Ba2Na2O2S4U [P-1] (under biaxial strain of +4.5% in the (001) plane) was studied in GGA-PBEsol, where its min. optical phonon freq. at Γ (imag. as negative) equals 75.37 cm-1, its orientationally averaged electronic relative permittivity εr,∞ equals 5.056 and its mean long-wavelength refractive index equals 2.248.